DFT results

According to r2SCAN, Ra2SrCd6As6 (P-31m) has an energy of formation of -0.7 eV per atom.

According to PBEsol, the (100) facet of PdRb2H4 (No. 136) (14.5 Å thin film) has a calculated band gap of 2.9 eV.

According to PBEsol, H_O (4-fold site) in MoSc2CaO6 (No. 146) (site fraction 1/24) has a calculated widest gap near the Fermi level of 0.365 eV and a calculated gap between filled and empty levels of 0.000 eV.

According to PBEsol, v_Nb^{0} (site 2 of 3) in Nb3Ta5C2N2 (No. 156) (48-atom supercell, elemental reference states) has a defect formation energy of 3.4 eV.

According to PBEsol, Mn5B2Ga (No. 140) has a density of states within about 0.4 eV of the Fermi level of 0.836 states/eV per atom, a spin polarisation near the Fermi level of 26.23 % and a largest spin moment on one atom of 1.454 μB.

At the r2SCAN+rVV10 level, a neutral Sb vacancy (site 3 of 8) in InGa6AlSb8 (P1) (32-atom cell, from the pure elements) (remark: doubtful: it includes the strain energy of another functional's geometry) shows a defect formation energy of 3.1 eV.

According to MS2, Nb2TaSe3 (No. 155) (remark: doubtful: it includes the strain energy of another functional's geometry) has an energy of formation of -0.5 eV per atom.

At the MS-B86bl level, the (100) facet of ordered W0.8Mo0.2 (No. 87) (10.6 Å thin film) shows a work function of 4.1 eV.

At the HSE06 level, In2MgSr8 (No. 71) shows a density of states within about 0.4 eV of the Fermi level of 0.664 states/eV per atom.

According to r2SCAN, Zr_Hf (site 2 of 2) in Ta4Hf3C7 (No. 2) (site fraction 1/6) has a density of states within about 0.4 eV of the Fermi level of 0.258 states/eV per atom.

According to PBEsol, Sn4Pb2S3Se3 (No. 164) has a lowest optical phonon at the zone centre (negative if imaginary) of 31.87 cm⁻¹.

At the PBEsol level, the (100) facet of PdIrGe2 (No. 31) (3.6 Å thin film) shows a work function of 4.7 eV.

At the SevenNet-l3i5 (machine-learned potential) level, Zr_i^{0} in CuZr2Hf (No. 123) (32-atom supercell, elemental reference states) shows a defect formation energy of 3.1 eV.

At the PBEsol level, Cu_Mn in GaRh2Mn (No. 225) (site fraction 1/8) shows a substitution energy of 0.5 eV.

At the r2SCAN level, Pb_Sn in Sn2CuLa8 (No. 2) (site fraction 1/6) (remark: doubtful: the result may have an error that comes from the set-up or the analysis) shows a mean distance from the doped site to its 11 nearest neighbours of 3.557 Å.

At the r2SCAN level, the (11-20) facet of InSbSnS (No. 160) (4.8 Å thin film) shows an electron affinity of 3.9 eV.

According to HSEsol, Al5Sc4Ba (No. 123) has a density of states within about 0.4 eV of the Fermi level of 0.447 states/eV per atom.

According to PBEsol, CaWO4 (P2/c) has a calculated widest gap near the Fermi level of 3.435 eV and a calculated gap between filled and empty levels of 3.435 eV.

At the HISS+SOC level, the (100) facet of SnPb4S3Se2 (No. 44) (8.4 Å thin film) shows an ionization potential of 5.2 eV.

At the r2SCAN level, W_Ti (6-fold site) in CoTi2 (No. 227) (site fraction 1/16) shows a density of states within about 0.4 eV of the Fermi level of 1.132 states/eV per atom.

According to r2SCAN+rVV10, Cr_i^{0} in CrW2S4Se2 (No. 156) (36-atom host supercell) (remark: doubtful: the cells may be in different spin or electronic states, so their differences needn't come from the stated change) has a net spin moment of the cell of 14 μB and a largest spin moment on one atom of 3.868 μB.

At the HSE06 level, Ag substituting for Si in β-Sr2SiO4 (P21/c) (1 in 4) (remark: doubtful) shows a substitution energy of 13.3 eV.

According to HSE06, Rh2FeGe (No. 139) (remark: doubtful: it includes the strain energy of another functional's geometry) has an energy of formation of -0.7 eV per atom.

At the r2SCAN level, CdZn2Ru6La6 (No. 71) shows a density of states within about 0.4 eV of the Fermi level of 0.720 states/eV per atom and an energy of mixing from La2Ru2Zn and La2Ru2Cd in the Immm structure of 4.826 meV/atom.

According to MACE-MPA-0+D3(BJ) (machine-learned potential), Lu6IrO12 (R-3) has a volume of 13 Å³ per atom.

At the r2SCAN level, AlGa7P2Sb6 (No. 8) shows a lattice constant a of 7.324 Å, a lattice constant b of 4.229 Å and a lattice constant c of 27.70 Å.

At the evGW@r2SCAN level, SnTl2MgS4 (No. 121) shows a calculated widest gap near the Fermi level of 2.084 eV and a calculated gap between filled and empty levels of 2.084 eV.

According to PBEsol, v_In^{0} (site 1 of 2) in In2ZnNiRh4 (No. 123) (32-atom supercell, elemental reference states) has a defect formation energy of 3.3 eV.

According to optPBE-vdW, the (001) facet of Al4FeLa (No. 51) (6.9 Å thin film) (remark: doubtful: it includes the strain energy of another functional's geometry) has a surface energy of 1.2 J/m².

According to BEEF-vdW, the (100) surface of MgPd5Zn2 (I4/mmm) (10.2 Å film) has a work function of 4.7 eV.

At the HSE06 level, the (100) facet of Ga2Pt2Ca (No. 139) (8.2 Å thin film) shows a work function of 3.8 eV.

At the PBEsol level, the (10-10) surface of La2AsTe (R-3m) (11.4 Å film) shows a density of states within about 0.2 eV of the Fermi level of 0.537 states/eV per atom.